crystal & space group & method & result \\
\hline
Ge2 K1 Zn2 & I4/mmm & r2SCAN meta-GGA & absorption cross section per particle volume (C$_{abs}$/V) for a small sphere immersed in water, 400 to 700 nm 8.4 μm²/μm³; absorption cross section per particle volume (C$_{abs}$/V) for a small sphere immersed in water, 700 to 1350 nm 10 μm²/μm³ \\
orthorhombic CsTl & No. 70 & r2SCAN meta-GGA & theoretical minimum direct band gap with spin-orbit coupling 0.43 eV \\
tetragonal Pd$_5$SbZr & No. 123 & r2SCAN meta-GGA & formation energy from the elements -0.65 eV per atom \\
cubic F$_6$NaRb$_2$Ru & No. 225 & r2SCAN meta-GGA & modulus of the sodium nuclear quadrupole coupling e²Qq/h 0.493 MHz; highest ν$_{NQR}$(Na) 0.246 MHz; principal EFG component V$_{zz}$ at the Ru site -23.8 ×10²¹ V/m²; η$_Q$(Ru) 0.00; modulus of the ruthenium nuclear quadrupole coupling e²Qq/h 265 MHz; highest ν$_{NQR}$(Ru) 79.6 MHz \\
Ta3Mo7 & C2/m & r2SCAN meta-GGA & formation energy from the elements -0.14 eV per atom \\
tetragonal Cu$_2$GeLaP & No. 129 & r2SCAN meta-GGA & R(450 nm) 50 %; R(550 nm) 49 %; R(633 nm) 46 %; R(650 nm) 46 % \\
trigonal Au$_3$Sb$_2$ & No. 164 & r2SCAN meta-GGA & NN Au–Sb separation 2.80 angstrom \\
Li3Pb2PaS6 & C2/m & r2SCAN meta-GGA & E(VB) − E(VB−1) 0.78 eV \\